Within r2SCAN ΔSCF on r2SCAN+rVV10 geometries, a C atom (in C2H3O2; bonded to 2 O and C) of reacted acetic acid (split into C2H3O2 (on Ta) and H (on O)) on non-crystalline Ta<sub>2</sub>O<sub>5</sub> carrying 4.7 OH per nm² of surface (surface coverage 0.79 nm⁻²) (remark: not checked against measurements; one small patch, and a learned potential made the glass; the surface is metastable, as it has a lower form; other products may be lower) is found to have a C 1s binding energy shift relative to C bonded to 2 O and C in gas-phase AcOH of -2.01 eV, an initial-state contribution to the C 1s core-level shift relative to C bonded to 2 O and C in gas-phase AcOH of -0.25 eV and a relaxation contribution to the C 1s chemical shift, referenced to carbon bonded to 2 O and one C in the free AcOH molecule of -1.76 eV. Within r2SCAN, an O atom (bonded to 1 In and 3 Zn; 3.27 Å from the defect) at an O vacancy (charge +2; the missing O was bonded to 1 In and 3 Zn; nearest metals Zn at 2.2 Å, In at 2.3 Å, Zn at 2.3 Å, Zn at 2.9 Å and Zn at 3.7 Å) in amorphous InGaZnO_x (In/Ga/Zn molar ratio 5/1/6) (remark: such values missed their lab check; a learned potential made the glass; includes a lasting rearrangement of the glass) is found to have a ¹⁷O NMR quadrupolar coupling parameter C_Q of -2.25 MHz and a quadrupole asymmetry parameter η of 0.42. gaseous SiI(NMe2)3 (name: tris(dimethylamino)iodosilane) was studied in G0W0@ωB97X-D3(BJ)//ωB97X-D3(BJ), where its negative of the energy of occupied level 1 relative to vacuum, counted from the highest, degenerate levels grouped equals 8.5 eV, its negative of the energy of occupied level 2 relative to vacuum, counted from the highest, degenerate levels grouped equals 8.6 eV, its negative of the energy of occupied level 3 relative to vacuum, counted from the highest, degenerate levels grouped equals 9.4 eV, its negative of the energy of occupied level 4 relative to vacuum, counted from the highest, degenerate levels grouped equals 11.4 eV, its negative of the energy of occupied level 5 relative to vacuum, counted from the highest, degenerate levels grouped equals 12.5 eV and its negative of the energy of occupied level 6 relative to vacuum, counted from the highest, degenerate levels grouped equals 13.2 eV. gaseous SePh2 (name: diphenylselenium) was studied in binary-encounter-Bethe (BEB) theory on G0W0 levels//ωB97X-D3(BJ) (remark: this method missed its lab check), where its maximum total electron ionization cross section σ<sub>max</sub> equals 32.7 Å². An I atom (bonded to Hf; accepting an H bond from N; one of 3 alike) of intact adsorbed HfI4 on amorphous Si2N2O with 1.7 NH2, 3.4 OH and 3.4 NH per nm² (coverage 0.85 per nm²) was studied in r2SCAN ΔSCF on r2SCAN+rVV10 geometries (remark: not checked against measurements; one small patch, and a learned potential made the glass; the surface is metastable, as it has a lower form; a bond of the surface opens), where its I 3d5/2 binding energy shift relative to I bonded to Hf in gas-phase HfI<sub>4</sub> equals -2.52 eV, its initial-state component of the I 3d5/2 binding energy shift with respect to I bound to Hf in gaseous HfI<sub>4</sub> equals -1.68 eV and its I 3d5/2 core-level shift minus its initial-state part, relative to I bonded to Hf in gas-phase HfI<sub>4</sub> equals -0.84 eV. A Ga atom (bonded to 4 O; 3.29 Å from the defect) at an O vacancy holding one H (charge -1; as H on metal; the missing O was bonded to 1 Ga and 2 Zn; nearest metals Zn at 1.6 Å, Ga at 1.7 Å, Zn at 2.1 Å, Zn at 3.2 Å and Ga at 3.3 Å) in amorphous InGaZnO_x (In/Ga/Zn molar ratio 1/1/2) was studied in LAK on r2SCAN geometries (remark: such values missed their lab check; a learned potential made the glass; it may ionize in a larger cell; metals trap two of the electrons, and in HSE06 such forms are almost never as stable as charge +1), where its C_Q(⁷¹Ga) equals -17.8 MHz. Within a collision-limit estimate on r2SCAN-D4//PBE0-D3(BJ), the gas-phase reaction Cu(nacnac)(PF3) → Cu(nacnac) + PF3 (nacnac: N,N'-dimethyl-2,4-pentanediiminato) (remark: not checked against measurements) is found to have an upper limit of log10 k∞ (k∞ in s⁻¹) at 200 °C of 1.5. Within DD-r2SCAN, Sc on Hf's site next to Ta on Hf's site in monoclinic HfO2 (P21/c) (in its lowest form at each charge) (remark: the supercell may bias an open shell's anisotropy; not checked against measurements) is found to have a dΔE_f/dε for (001) in-plane biaxial strain (positive in tension), q = -1, ε<sub>F</sub> = 0 at the VBM of 11 meV/% and a strain derivative of the defect formation energy under uniaxial tension along [100], charge state -1, Fermi level at the VBM of -45 meV/%. Within binary-encounter-Bethe (BEB) theory on G0W0 levels//ωB97X-D3(BJ), gaseous SnF2 (name: tin difluoride) (remark: not checked against measurements) is found to have an electron-impact total ionization cross section (TICS) at 100 eV of 5.93 Å², an electron-impact total ionization cross section (TICS) at 200 eV of 5.09 Å², an electron-impact total ionization cross section (TICS) at 500 eV of 3.21 Å² and an electron-impact total ionization cross section (TICS) at 1000 eV of 2.00 Å². Within ωB97M-V/C-PCM//B3LYP-D4, the aqueous cleavage of the Si-Si bond of SiH2(OH)-SiH3 (a cluster model of silicon) by HF2⁻ with NH4⁺ (3 further explicit waters, etchant at 1 mol/L, its parts already together, associative path) (remark: this method missed its lab check; in ωB97M-V/SMD it lies below a neighboring minimum, so is no barrier from that side) is found to have a ΔG<sub>TS4</sub> relative to the sum of the isolated reactants (H transfer, T = 25 °C) of 43.6 kJ/mol. Within PBEsol, Cu diffusion along the coincidence interface of Ru(0001) with Ti(0001) (near-coincidence match 16:13, rotated through 13.9°, Ti layer strained in plane by 2.2% and 2.2%) (remark: the same calculation in r2SCAN missed its lab check; an idealized interface; metastable, as the host can rebuild around the defect) is found to have an energy of the segregated solute minus that at its most stable site in bulk Ru of -0.61 eV. Within PBEsol on HSE06 geometries, the Ga–vacancy complex (GaAl–VAl) in sapphire (Al<sub>2</sub>O<sub>3</sub>) (charge -2, spin 1/2, about C1 symmetry, nucleus: O with 3 Al at 1.86 to 2.00 Å, with the most spin) is found to have a ¹⁷O hyperfine coupling (A<sub>xx</sub> + A<sub>yy</sub> + A<sub>zz</sub>)/3 of -24.7 MHz, a ¹⁷O dipolar hyperfine coupling T (A∥ = a<sub>iso</sub> + 2T) of -84.1 MHz, a C<sub>Q</sub>(¹⁷O) of -7.61 MHz and a spin density integrated over the atom's Voronoi cell of 0.548 electrons.